First-principles data

r²SCAN run on Pb2ClF5 (#107) finished: hole effective mass (harmonic mean over directions) = 0.848 m0
GGA-PBEsol run on MgZn5STe5 (Pm) finished: hole effective mass (harmonic mean over directions) = 0.220 m0